Calculated properties

Formula	Symmetry	Case	Theory	Result
B2 ruthenium monosilicide	-	(001) biaxial strain, ε∥ = +2%, ε⊥ = 0	DFT-PBE	N(E) within ~0.2 eV of EF 0.133 states/eV per atom
AuSb3	#139	-	DFT-PBEsol	N(E) within ~0.2 eV of EF 0.607 states/eV per atom; mean carrier speed at the Fermi energy 9.279 10⁵ m/s
Zr2Ga3Al3	I-4m2	-0.8% biaxial strain in the (001) plane	DFT-PBE	N(E) within ~0.2 eV of EF 0.243 states/eV per atom
Mn2NiAu	#123	-	DFT (LDA)	N(E) within ~0.2 eV of EF 0.832 states/eV per atom; mean carrier speed at the Fermi energy 3.336 10⁵ m/s; spin polarization around the Fermi energy -59.26 %; maximum spin magnetic moment on a single atom 3.341 Bohr magnetons